Computed values

formula; case; theory; effective mass of electrons [m₀]
BiSbSeTe2; nanosheet, ΔL/L0 = +4.5% along the in-plane direction orthogonal to a shortest lattice vector, other dimensions clamped; r²SCAN; 0.11
elpasolite Cs2AgInCl6; +1% [111] uniaxial strain; mBJ; 0.40